Within rev-vdW-DF2, the reaction MoO2(acac)2* → MoO(acac)2* + O* on Mo(110) precovered with 1.1 acac per nm² (1.75 nm² cell, acac: acetylacetonate) (remark: the saddle has no imaginary mode on a rigid slab; the search may have missed a lower arrangement of the layer) is found to have a Mo–O distance in the transition state, breaking bond of 2.19 Å, a q_Bader(ads) at the TS of -3.27 e and a zero-point energy correction to the forward activation energy of -0.03 eV.